Formula; System; Theory; Remark; Result
α-cristobalite SiO₂ (101) with silanol number α_OH = 4.9 nm⁻² (single silanols); "C atom (bonded to 3 H and O; one of 5 alike) of intact adsorbed Ta(OMe)5, at a coverage of 0.61/nm²"; HSE06 ΔSCF on r2SCAN+rVV10 geometries; its lab check passed, but had no case like this; C 1s core-level binding energy (CLBE, from the surface's pre-adsorption vacuum level, aligned to one measured peak) 291.61 eV
bare RuAl (110) substrate; "C atom (bonded to H, 2 C and Co; one of 4 alike) of intact adsorbed CoCp2, at a coverage of 1.00/nm²"; RPBE ΔSCF on r2SCAN+rVV10 geometries; "its lab check passed, but had no case like this; partly dissociated, with a bond stretched by over 18%; may be in another magnetic state; at best metastable, as a reacted form is lower"; C 1s core-level binding energy (CLBE, Fermi-level reference, aligned to one measured peak) 283.93 eV
hydroxylated monoclinic HfO2(001), with 7.6 bridging OH per nm²; C atom (bonded to 2 H, C and S) of intact adsorbed EtSH, coverage 0.95 per nm²; HSE06 ΔSCF on r2SCAN+rVV10 geometries; its lab check passed, but had no case like this; C 1s core-level binding energy (CLBE, from the surface's pre-adsorption vacuum level, aligned to one measured peak) 290.96 eV
hydroxylated α-Al₂O₃(0001) surface with 15.3 bridging OH groups per nm²; "C atom (bonded to H, 2 C and La; one of 15 alike) of intact adsorbed LaCp3, at a coverage of 0.73/nm²"; r2SCAN ΔSCF on r2SCAN+rVV10 geometries; "its lab check passed, but had no case like this; less sure, as electrons probably drifted into a level that the hole pulls down"; C 1s core-level binding energy (CLBE, from the surface's pre-adsorption vacuum level, aligned to one measured peak) 288.20 eV
NH₂/NH-terminated β-Si₃N₄(0001) with 6.0 NH₂ nm⁻² and 6.0 NH nm⁻²; "C atom (in a molecule with no bond to the surface; bonded to 3 C and Ru; one of 3 alike) of intact adsorbed (2,4-dimethylpentadienyl)(ethylcyclopentadienyl)ruthenium, at a coverage of 0.67/nm²"; HSE06 ΔSCF on r2SCAN+rVV10 geometries; its lab check passed, but had no case like this; C 1s core-level binding energy (CLBE, from the surface's pre-adsorption vacuum level, aligned to one measured peak) 289.76 eV
chlorine-passivated Si(111) surface with one Cl per outermost Si atom; "C atom (in C4H10AlO; bonded to 3 H and C; one of 2 alike) of reacted AlMe2(OiPr) (split into C4H10AlClO (with Cl from the slab, with no bond to the surface) and CH3 (on Si)), at a coverage of 0.87/nm²"; r2SCAN ΔSCF on r2SCAN+rVV10 geometries; "its lab check passed, but had no case like this; other products may be lower"; C 1s core-level binding energy (CLBE, from the surface's pre-adsorption vacuum level, aligned to one measured peak) 289.56 eV
bare (0001)-oriented cobalt surface; "C atom (in C6H14N; bonded to H, N and 2 C; one of 2 alike) of the adsorbed product of the step SiH3(NiPr2) → SiH3* + NiPr2*, at a coverage of 1.19/nm²"; PBEsol ΔSCF on r2SCAN+rVV10 geometries; "its lab check passed, but had no case like this; the product may have lower forms"; C 1s core-level binding energy (CLBE, Fermi-level reference, aligned to one measured peak) 285.24 eV
bare (0001)-oriented titanium surface; "C atom (in C2H5O; bonded to 2 H, O and C) of reacted EtOH (split into C2H5O (on Ti) and H (on Ti)), at a coverage of 0.84/nm²"; RPBE ΔSCF on r2SCAN+rVV10 geometries; "its lab check passed, but had no case like this; other products may be lower"; C 1s core-level binding energy (CLBE, Fermi-level reference, aligned to one measured peak) 286.59 eV
bare (0001)-oriented ruthenium surface; "C atom (bonded to H and 2 C, and to Ru of the surface; one of 4 alike) of intact adsorbed RuCp2, at a coverage of 0.99/nm²"; r2SCAN ΔSCF on r2SCAN+rVV10 geometries; "its lab check passed, but had no case like this; partly dissociated, with a bond stretched by over 18%"; C 1s core-level binding energy (CLBE, Fermi-level reference, aligned to one measured peak) 284.11 eV
bare (110)-oriented molybdenum surface; "C atom (bonded to 3 H and C; one of 6 alike) of intact adsorbed 2,2,6,6-tetramethyl-3,5-heptanedione (enol), at a coverage of 0.65/nm²"; PBEsol ΔSCF on r2SCAN+rVV10 geometries; its lab check passed, but had no case like this; C 1s core-level binding energy (CLBE, Fermi-level reference, aligned to one measured peak) 284.84 eV
hydroxylated (001) surface of anatase TiO₂ with 4.7 terminal OH groups per nm²; "C atom (in C6H18N3Zr; bonded to 3 H and N; one of 6 alike) of the adsorbed product of the step O-H* + Zr(NMe2)4 → O-Zr(NMe2)3* + HNMe2, at a coverage of 0.78/nm²"; PBEsol ΔSCF on r2SCAN+rVV10 geometries; "its lab check passed, but had no case like this; the real surface's full reconstruction is left out; the product may have lower forms"; C 1s core-level binding energy (CLBE, from the surface's pre-adsorption vacuum level, aligned to one measured peak) 290.66 eV
bare (111)-oriented copper surface; "C atom (bonded to O and 3 C; one of 4 alike) of intact adsorbed Hf(OtBu)4, at a coverage of 0.67/nm²"; r2SCAN ΔSCF on r2SCAN+rVV10 geometries; "its lab check passed, but had no case like this; a charge-transfer final state, so the main line may lie higher"; C 1s core-level binding energy (CLBE, Fermi-level reference, aligned to one measured peak) 286.71 eV
clean β-Ga₂O₃(010) surface; C atom (bonded to 3 H and C) of intact adsorbed EtSH, at a coverage of 0.73/nm²; PBEsol ΔSCF on r2SCAN+rVV10 geometries; "its lab check passed, but had no case like this; the surface is metastable, as it has a lower form; at best metastable, as a reacted form is lower"; C 1s core-level binding energy (CLBE, from the surface's pre-adsorption vacuum level, aligned to one measured peak) 290.87 eV
clean monoclinic ZrO₂(1̄11) slab; "C atom (bonded to H and 2 C; one of 4 alike) of intact adsorbed MgCp2, at a coverage of 0.75/nm²"; HSE06 ΔSCF on r2SCAN+rVV10 geometries; "its lab check passed, but had no case like this; partly dissociated, with a bond stretched by over 18%"; C 1s core-level binding energy (CLBE, from the surface's pre-adsorption vacuum level, aligned to one measured peak) 289.12 eV
bare (111)-oriented aluminum surface; "C atom (in C2H6Al; bonded to 3 H and Al; one of 2 alike) of the adsorbed product of the step AlHMe2 → AlMe2* + H*, at a coverage of 0.91/nm²"; r2SCAN ΔSCF on r2SCAN+rVV10 geometries; "its lab check passed, but had no case like this; the product may have lower forms"; C 1s core-level binding energy (CLBE, Fermi-level reference, aligned to one measured peak) 283.31 eV